Computed values

PtFe2Ta [I-4m2], (100) surface, 3.7 Å thick | HSE06 | theoretical VBM–CBM gap 0.00 eV
SnGe3S2Se2 [R3m], (11-20) surface, 9.8 Å thick | PBEsol | theoretical VBM–CBM gap 0.50 eV
Zr2AgAl [I4/mmm] | PBEsol | theoretical VBM–CBM gap 0.00 eV
NbYb2AsO8 [I-4m2] | HSE06 (remark: 4f levels left out) | theoretical VBM–CBM gap 5.98 eV
Ca3BaGe2 [Pmc21] | HSE06 | theoretical VBM–CBM gap 0.69 eV
SnCa3 [P63/m] | PBEsol+D3(BJ) | theoretical VBM–CBM gap 0.00 eV
Sr6HfO8 [Fm-3m] | DD-RSH-CAM | theoretical VBM–CBM gap 6.53 eV
Au4Pd2Ca [I4/mmm] | rev-vdW-DF2 | theoretical VBM–CBM gap 0.00 eV
TlLi2Cl3, (010) film, thickness ≈ 8 Å, indices referred to the ordered cell | HISS+SOC | theoretical VBM–CBM gap 4.22 eV
Mg4PtPdGe2 [P-6m2], (11-20) surface, 8.8 Å film | MS-B86bl | theoretical VBM–CBM gap 0.00 eV
In5Ge, (010) film, thickness ~8 Å, Sn replacing the outermost In atoms | HSE06 | theoretical VBM–CBM gap 0.00 eV
Zr2AgAl2 [P4/mbm], (100) surface, 6.6 Å film | HISS | theoretical VBM–CBM gap 0.00 eV